Calculated properties

Task: estimate the HSE result for LiSbO3 (space group Pnna).
Answer: magnetic moment per atom 0.00 Bohr magnetons per atom

Q: What does GGA-PBEsol give for LuO(OH) (space group Pnma)?
A: The magnetic moment per atom is 0.00 Bohr magnetons per atom.

Q: What does r²SCAN0 give for ilmenite-type NaMgCl<sub>3</sub>?
A: The magnetic moment per atom is 0.00 Bohr magnetons per atom.

Task: estimate the r²SCAN result for Hf<sub>6</sub>N (space group P-31m, no. 162).
Answer: magnetic moment per atom 0.00 Bohr magnetons per atom

Q: What does GGA-PBEsol give for ZrPd<sub>2</sub>Zn (space group P6<sub>3</sub>/mmc, no. 194)?
A: The magnetic moment per atom is 0.00 Bohr magnetons per atom.

Task: estimate the r²SCAN result for PbCd<sub>2</sub>Se<sub>4</sub> (space group P-3m1, no. 164).
Answer: magnetic moment per atom 0.00 Bohr magnetons per atom

Q: What does r²SCAN give for Ta2Co (space group Fd-3m) (remark: the magnetic order is undecided)?
A: The magnetic moment per atom is 0.57 Bohr magnetons per atom.

Q: What does r²SCAN give for TaNF (space group C2/m)?
A: The magnetic moment per atom is 0.00 Bohr magnetons per atom.

Q: What does r²SCAN give for K<sub>2</sub>NaIF<sub>2</sub> (space group P2<sub>1</sub>/m, no. 11)?
A: The magnetic moment per atom is 0.00 Bohr magnetons per atom.

Task: estimate the r²SCAN+rVV10 result for Cs<sub>3</sub>Ag<sub>3</sub>Sb<sub>2</sub> (space group R-3m, no. 166).
Answer: magnetic moment per atom 0.00 Bohr magnetons per atom

Task: estimate the r²SCAN result for ZrRhAs (space group Pnma, no. 62).
Answer: magnetic moment per atom 0.00 Bohr magnetons per atom

Task: estimate the r²SCAN+U result for LiCr<sub>2</sub>AsO<sub>6</sub> (space group R3, no. 146).
Answer: magnetic moment per atom 0.00 Bohr magnetons per atom

Task: estimate the r²SCAN result for Tl<sub>2</sub>AlF<sub>5</sub>·H<sub>2</sub>O (space group Cmcm, no. 63).
Answer: magnetic moment per atom 0.00 Bohr magnetons per atom

Q: What does r²SCAN+rVV10 give for O<sub>2</sub>H<sub>5</sub>I (space group Cm, no. 8)?
A: The magnetic moment per atom is 0.00 Bohr magnetons per atom.

Q: What does r²SCAN+rVV10 give for Li₂PdI₄ (lithium palladium iodide) (space group I4/m)?
A: The magnetic moment per atom is 0.00 Bohr magnetons per atom.

Q: What does HSEsol give for CsNaCdTe2 (space group Cccm)?
A: The magnetic moment per atom is 0.00 Bohr magnetons per atom.

Q: What does r²SCAN give for Nb<sub>3</sub>C<sub>2</sub> (space group P-3m1, no. 164)?
A: The magnetic moment per atom is 0.00 Bohr magnetons per atom.

Task: estimate the HSEsol result for KCu<sub>2</sub>NbS<sub>4</sub> (space group Ama2, no. 40).
Answer: magnetic moment per atom 0.00 Bohr magnetons per atom

Task: estimate the r²SCAN result for ZrTa<sub>3</sub>N<sub>2</sub> (space group Pc, no. 7).
Answer: magnetic moment per atom 0.00 Bohr magnetons per atom

Q: What does r²SCAN give for FrFeCoAs<sub>2</sub> (space group P4/nmm, no. 129)?
A: The magnetic moment per atom is 0.00 Bohr magnetons per atom.

Task: estimate the r²SCAN result for BeB<sub>2</sub>Se<sub>4</sub> (space group I-42m, no. 121).
Answer: magnetic moment per atom 0.00 Bohr magnetons per atom

Task: estimate the rev-vdW-DF2 result for AuBrF (space group I-42d, no. 122).
Answer: magnetic moment per atom 0.00 Bohr magnetons per atom

Q: What does r²SCAN give for Zr<sub>2</sub>CoH<sub>5</sub> (space group I4cm, no. 108)?
A: The magnetic moment per atom is 0.15 Bohr magnetons per atom.

Q: What does r²SCAN give for BaSrGe<sub>2</sub>O<sub>6</sub> (space group Fm-3m, no. 225)?
A: The magnetic moment per atom is 0.00 Bohr magnetons per atom.